## diamond(100)-(2×1), with one H on each dimer atom, etch step (*C)2(*CH)CH + HF(g) → (*C)2CHF + *CH2 (HF breaking the C-C dimer bond), periodic slab with a lateral area of 1.01 nm²
transition-state theory on r²SCAN+rVV10 results
remark: this method missed its lab check on barriers
log10 of the rate of crossing the barrier in s⁻¹ (from the gas at 1 Torr, per free site, 25 °C): -38.4
log10 of the rate of crossing the barrier in s⁻¹ (from the gas at 1 Torr, per free site, 250 °C): -20.4
log10 of the rate of crossing the barrier in s⁻¹ (from the gas at 1 Torr, per free site, 600 °C): -10.7
log10 of the rate constant of crossing the barrier in s⁻¹ (from the adsorbed state, 25 °C): -32.6
log10 of the rate constant of crossing the barrier in s⁻¹ (from the adsorbed state, 250 °C): -13.6

## Al4Sb3As (P-43m), K on Al's site, an ordered alloy
HSE06 hybrid DFT results
distance from the K atom to its nearest neighbour, As (charge -2): 2.94 Å
displacement of the K atom from the lattice site (charge -2): 0.89 Å

## wurtzite ZnO (P63mc), Ir on Zn's site, net spin 1 μB at charge +2 and 2 μB at charge +1
r2SCAN meta-GGA results
remark: this method missed its lab check
transition level above valence band (+2/+1): 0.72 eV
transition level below conduction band (+2/+1): 0.54 eV

## In-Zn-O in the amorphous phase (In:Zn at. ratio 5:1), O atom (bonded to 2 In and 1 Zn; 3.68 Å from the defect) at an O vacancy (charge 0; the missing O was bonded to 4 In; nearest metals In at 1.9 Å, In at 2.3 Å, In at 2.5 Å, In at 2.7 Å and Zn at 3.1 Å)
r2SCAN meta-GGA results
remark: such values missed their lab check; a learned potential made the glass; it may ionize in a larger cell
quadrupole coupling C_Q of ¹⁷O: 5.05 MHz
field-gradient asymmetry η: 0.65

## non-crystalline SiO2 layer over a non-crystalline InGaZnO4 underlayer, Ga atom (bonded to 3 O at 1.80 to 1.83 Å and 1 F at 1.91 Å; bonded to the added F; 5.8 Å into the amorphous InGaZnO4 from the interface) at an O vacancy with added F (charge +1; 6.4 Å into the amorphous InGaZnO4 from the interface) in a stack
r²SCAN ΔSCF on HSE06 geometries results
remark: atoms' shifts narrowly missed their lab check; one small model of the interface
core-level Ga 2p binding-energy shift (relative to the mean line inside the amorphous InGaZnO4 without the defect): 0.59 eV

## a single Zr adatom on bare GaN(10-10)
r²SCAN+rVV10 results
remark: this method missed its lab check on metal adatoms; one such structure, met by chance
adsorption energy from the free atom, once it has entered or rearranged the surface: -7.209 eV

## the reaction Ni(CH2CHCH2)(Cp)* → Ni(cyclo[CCHCHCHCH])(CH2CHCH2)* + H* on Ni/Si-terminated NiSi(111) precovered with 5.2 Cl per nm², 1.16 nm² cell
harmonic transition-state theory on r²SCAN+rVV10//rev-vdW-DF2 results
remark: the same calculation in rev-vdW-DF2 missed its lab check on clean surfaces' barriers; the layer rearranges into a higher form than its reference, and a lower one may exist; the search may have missed a lower arrangement of the layer; may be too fast, as any rise to the separated fragments isn't counted
log10 of the forward rate constant in s⁻¹ (200 °C): 1.3
log10 of the forward rate constant in s⁻¹ (300 °C): 3.1
log10 of the forward rate constant in s⁻¹ (400 °C): 4.4
log10 of the reaction probability per collision from the gas (300 °C, if the layer doesn't block it): -7.9

## bare MgO(100) surface, one impact of a neutral 50 eV Ar atom, incident along the normal, on a line that passes 0.62 Å from O at the top and 1.48 Å from Mg at the top, slab at 0 K
r²SCAN+rVV10 on r²SCAN geometries results
remark: not checked against measurements; one trajectory, not a mean
lasting energy change (of the relaxed slab and whatever left it, at rest, over the untouched slab and the free projectile): 13.74 eV

## an extra Mn atom in hydrogenated amorphous silicon nitride (SiN:H) with 20% H, charge 0, mean over cells' lowest sites
r²SCAN+rVV10 on r²SCAN geometries results
remark: not checked against measurements; the glass is a bond-switching model; the guest binds to a flaw of the glass in some cells
solution energy (against bulk Mn): 0.32 eV
solution energy (against a free Mn atom): -3.14 eV

## rutile TiO2 (P42/mnm), Rh on Ti's site, net spin 3 μB at charge +2 and 2 μB at charge +1
r2SCAN meta-GGA results
remark: depends on the cell's size
mass-weighted displacement ΔQ between the charge states (+2/+1): 1.96 amu^½ Å
largest displacement of an atom between the charge states (+2/+1): 0.10 Å

## (000-1) face of 4H-SiC with one hydrogen atom bonded to every surface carbon atom, etch step (*Si)3CH + HF(g) → (*Si)3CF + H2(g) (HF replacing H), periodic slab with a lateral area of 0.98 nm²
transition-state theory on HSE06-D3(BJ)//r²SCAN+rVV10 with a ωB97M-V cluster correction results
remark: r2SCAN+rVV10 missed its lab check on barriers; on the hexagonally stacked one of this polytype's two terraces
log10 of the rate of crossing the barrier in s⁻¹ (from the gas at 1 Torr, per free site, 25 °C): -63.5
log10 of the rate of crossing the barrier in s⁻¹ (from the gas at 1 Torr, per free site, 250 °C): -34.5
log10 of the rate of crossing the barrier in s⁻¹ (from the gas at 1 Torr, per free site, 600 °C): -18.9
log10 of the rate constant of crossing the barrier in s⁻¹ (from the adsorbed state, 25 °C): -57.5
log10 of the rate constant of crossing the barrier in s⁻¹ (from the adsorbed state, 250 °C): -27.5

## reaction Rh(C2H4)(Cp)* → Rh(C2H4)* + (Cp)* on Rh(100)
r²SCAN+rVV10//rev-vdW-DF2 results
remark: this method puts whole depositions too far uphill; a bond is so stretched that an adsorbate may be little more than its pieces; a pose with a barely broken bond is lower
reaction energy (each species adsorbed separately): -0.20 eV

## O vacancy near the interface of HfO2/SiO2 on Si(001) (model 2), 0.3 Å from the second SiO2/HfO2 interface, numbered 3, into amorphous HfO2, 3 Hf bonded
HSE06 hybrid DFT results
remark: one site in one model
net spin moment (charge state 0): 0.00 μB
shortest distance across the vacancy, Hf-Hf (charge state 0): 3.26 Å

## monoclinic HfO2 (P2_1/c), vacancy–Y defect pair (V_O–Y_Hf), oxygen site having 3 hafnium neighbours, mean distance 2.08 Å, excess of spin-up over spin-down worth 0 μB at charge +1 and 1 μB at charge 0, charge 0 relaxed to a metastable form
HISS results
remark: such values missed their lab check
relaxation energy (charge +1, from the geometry of charge 0): 1.38 eV
Huang Rhys factor (charge +1, from the geometry of charge 0): 43
effective phonon energy (charge +1, along the +1/0 configuration coordinate): 28 meV
relaxation energy (charge 0, from the geometry of charge +1): 1.41 eV
Huang Rhys factor (charge 0, from the geometry of charge +1): 42
effective phonon energy (charge 0, along the +1/0 configuration coordinate): 29 meV

## 2H-MoSe2, interstitial Pd atom (Pd_i)
HSE06 hybrid DFT results
remark: a lower state may be missing; a further charge may be stable; this method missed its lab check
only stable charge: 0.00 e

## Si-Si oxidation by H2SO5(aq) at SiH(OH)-Si (edge of H-passivated Si10 cage, Si(100) cluster model), 3 more explicit waters, c(etchant) = 1 mol/L, etchant preassembled, oxidation in multiple steps
PBE0-D3(BJ)/SMD//B3LYP-D4 results
remark: this method missed its lab check
Gibbs energy barrier at 25 °C (largest rise from the reactants or any minimum reached first): 91.0 kJ/mol
log10 of the Eyring rate per bond in s⁻¹ (25 °C, 1 mol/L of preassociated etchant): -3.1

## subsurface F interstitial in Pd(111), fluorine overlayer of 10.1 atoms/nm² (6 per cell), most loosely bound atom at its most stable interstitial site 2.15–4.3 Å deep, others left adsorbed
rev-vdW-DF2 results
remark: this method missed its lab check on pure metals; metastable, as a structure with a displaced host atom lies over 1 eV lower; reference state: metastable, as a structure with a displaced host atom lies lower
energy relative to F on the surface: 2.39 eV

## a 4-atom Sn cluster on Si(111), with one CH3 on each top Si atom, lowest form found, unreacted with the surface
r²SCAN+rVV10 results
remark: this method missed its lab check
binding energy per atom against isolated adatoms (positive if bound): 1.99 eV
binding energy per atom against free atoms (positive if bound): 2.41 eV
energy to split into adsorbed clusters of 2 and 2 atoms: 3.90 eV

## MoS2 monolayer, one impact of a neutral 25 eV N atom, 0 K slab, normal-incidence trajectory whose line lies 1.44 Å and 1.89 Å from two S atoms at the top, taken at the projectile's force maximum
RPBE on r²SCAN geometries results
remark: not checked against measurements; one trajectory, not a mean
potential energy (relative to the slab at rest and the projectile far away): 3.76 eV

## one Co adatom on 0.25 ML Cl/Cu(111)
transition-state theory on RPBE results
remark: not checked against measurements; the added element's arrangement is assumed; the prefactor is assumed, and may be tenfold off
rate per path of hopping in the easiest direction (25 °C): 1.3e+09 s⁻¹
rate per path of hopping in the easiest direction (100 °C): 9.1e+09 s⁻¹
rate per path of hopping in the easiest direction (250 °C): 8.9e+10 s⁻¹
rate per path of hopping in the easiest direction (400 °C): 3.3e+11 s⁻¹

## O vacancy close to the Si(001)/HfO2 interface, 2.7 Å into the amorphous HfO2 from interface 1, the upper (001) face of Si against HfO2, total charge 0, reaction: the O vacancy + H2 → 2 H on its cations
r2SCAN meta-GGA results
remark: one path at one site in one model; the H2 is bound to the site; a doubtful saddle; no saddle lies above both ends; not checked against measurements
energy of the transition state relative to the neutral site alone and H2 in the gas: 0.57 eV

## sellaite (F2Mg), interstitial Ru atom (Ru_i)
DD-RSH-CAM results
remark: a lower state may be missing; less sure for a partly filled d or f shell; the host's gap may be too wide; this method missed its lab check
transition level above valence band (0/-2): 12.15 eV
transition level below conduction band (0/-2): 2.06 eV

## RuSi (Pm-3m), randomly distributed substitutional F on Ru sites, defect-to-lattice-site ratio 6.1:100, corresponding to 12% of the ruthenium positions
DFT (PBEsol) results
remark: many defects may have changed form on relaxing
shortest distance from F to the nearest F: 2.23 Å
shortest distance from F to the nearest Ru: 2.22 Å
shortest distance from F to the nearest Si: 1.69 Å
shortest distance from Ru to the nearest Ru: 2.76 Å
shortest distance from Ru to the nearest Si: 2.28 Å
shortest distance from Si to the nearest Si: 2.51 Å

## Ru(acac)2(CO)2* → Ru(CH3C(O)CHC(CH2)O)(acac)(CO)2* + H* step on ruthenium (0001) bearing 5.0 adsorbed O atoms per nm², 1.59 nm² cell, acac: acetylacetonate
RPBE//rev-vdW-DF2 results
remark: the reactant is unbound in this method, so this means little
activation barrier from the adsorbed reactant: 0.20 eV

## reaction cyclo[CH(SiI)CHCHCHCH]* → cyclo[CH(Si)CHCHCHCH]* + I* on Si-terminated Mo5Si3(110)
harmonic transition-state theory on r²SCAN+rVV10//rev-vdW-DF2 results
remark: the same calculation in rev-vdW-DF2 missed its lab check on barriers; a bond is so stretched that an adsorbate may be little more than its pieces; the barrier may be far too high, as the path may not begin at the reactant's lowest pose
log10 of the forward rate constant in s⁻¹ (200 °C): 4.5
log10 of the forward rate constant in s⁻¹ (300 °C): 6.0
log10 of the forward rate constant in s⁻¹ (400 °C): 7.0

## Y/Gd co-doped HfO2 (6.25/6.25 cat.%, antipolar o-phase, Pbca) with 3.12% of its O sites vacant for charge balance, fully relaxed, single Hf28Y2Gd2O62 SQS
r²SCAN+rVV10 results
mean Bader charge of Y: 2.25 e
mean Bader charge of Hf: 2.72 e
mean Bader charge of Gd: 2.22 e
mean Bader charge of O: -1.37 e

## As dangling bond backed by one each of As, Ga and In, with an OH group added, near the interface of Al2O3 on As-terminated In0.5Ga0.5As(001), 1.3 Å inside In0.5Ga0.5As from interface 2, where its bottom As-terminated (001) surface meets Al2O3
HSE06 hybrid DFT results
remark: one site in one model; the site was built around H, so may be tight; a lower structure may be missing; the passivant doesn't stay bonded at the defect; the defect moves or rebonds away from this site; its depth differs with its charge; not checked against measurements
passivation reaction energy (negative if exothermic) exchanging atoms with O2 molecules and H2 molecules (Fermi level at mid-gap of In0.5Ga0.5As): -2.75 eV
passivation reaction energy (negative if exothermic) from H2O, releasing 1/2 H2 (Fermi level at mid-gap of In0.5Ga0.5As): -0.13 eV

## β-ZrF4(100) with one additional formula unit of ZrF4, reaction ZrH2* + F* + SiH4(g) → ZrH3* + SiH3F(g) at the added Zr atom (originally bonded to 6 F), lateral cell area of 1.54 nm²
HSE06-D3(BJ)//r²SCAN+rVV10 results
remark: not checked against measurements
reaction energy of the ligand's uptake: 0.80 eV

## a single Sn adatom at a close-packed step of Ir(100)
transition-state theory on PBEsol with r²SCAN+rVV10's prefactor results
remark: the same calculation in r2SCAN+rVV10 missed its lab check on barriers
rate per path of hopping along the step's foot (25 °C): 1700 s⁻¹
rate per path of hopping along the step's foot (100 °C): 120000 s⁻¹
rate per path of hopping along the step's foot (250 °C): 1.7e+07 s⁻¹
rate per path of hopping along the step's foot (400 °C): 2.5e+08 s⁻¹

## AlAs (F-43m) with Zn on 1.56% of the Al sites (3.4×10²⁰ cm⁻³), periodic array of neutral dopants, at the undoped r2SCAN lattice, no spin-orbit coupling
LAK on r²SCAN geometries results
remark: not checked against measurements
theoretical band gap of the undoped host: 2.168 eV

## amorphous Hf2Si2O5N2, reaction Si-O + NH3 → Si-NH2 + H-O of one molecule with one Si-O bond, at one 1.6 Å bond picked as typical, with the attacked Si bonded to 2 O and 2 N, and the leaving O to 1 Si and 2 Hf at angles of 94° and 154° to the bond
transition-state theory on r²SCAN+rVV10 results
remark: not checked against measurements; a learned potential made the glass; other bonds change too; the search is unsure in glasses with a metal; the highest of 3 saddles; rough, as the saddle's unstable mode wasn't resolved; a higher saddle may lie on the way; no tunnelling or back reaction
log10 of the rate per bond in s⁻¹ (in equilibrium with the gas at 1 bar, 400 °C): -14.4
log10 of the rate per bond in s⁻¹ (in equilibrium with the gas at 1 bar, 900 °C): -6.5

## Ga-Zn-O in the amorphous phase (Ga:Zn at. ratio 1:1), O atom (of a hydroxyl; neighbours Zn at 1.91 Å (which has 4 O), Zn at 1.99 Å (3 O); H at 0.969 Å; 0.97 Å from the defect) at interstitial H (charge -1; as a hydroxyl; nearest metals Zn at 2.5 Å, Zn at 2.6 Å, Zn at 3.0 Å, Ga at 3.0 Å and Zn at 3.2 Å)
HSE06 on r²SCAN geometries results
remark: such values missed their lab check; a learned potential made the glass; metals trap two of the electrons
quadrupole coupling C_Q of ¹⁷O: -7.28 MHz
field-gradient asymmetry η: 0.54